Calculated properties

formula	space group	case	functional	remark	result
orthorhombic ZrSnSe4	Cmc21, no. 36	P-on-Se substitution (PSe) (site 4 of 4), 1 out of 24	rVV10	doubtful	energy of substitution 1.0 eV
BeCdSSe	P3m1	(11-20) surface, 5.7 Å film	r²SCAN	-	conduction band minimum below the vacuum level 3.5 eV